Formula	System	Functional	Remark	Local magnetic moment on the Ni atom from Hirshfeld partitioning [μ_B]	Total magnetic moment [μ_B]
one Ni atom on free-standing monolayer 1T-HfSe2 with two Se vacancies, one in each face and as close as they can be	where it lands	r2SCAN+rVV10	the spin state depends on the k-mesh	0.03	2